First-principles data

Q: What does PET-OMAD-S+D3(BJ) (machine-learned potential) give for Zr2HfGeO8 (No. 115) (external pressure of 4 GPa)?
A: The volume is 10.4 Å³/atom.